Computed values

Ge1 Mg1 Ni1 O4 in Imma, temperature: 300 by Boltzmann equation in r2SCAN+U+rVV10 (remark: without scattering by spins) → isotropic average of κ_ph (300 K, r²SCAN+U including dispersion interactions) 34.3 W/m-K, κ_lat along the lowest-conductivity axis (T = 300 K, BTE, r²SCAN+U) 32.95 W/m-K, ratio of maximum to minimum directional lattice thermal conductivity at 300 K from the Boltzmann transport equation with r2SCAN+U 1.10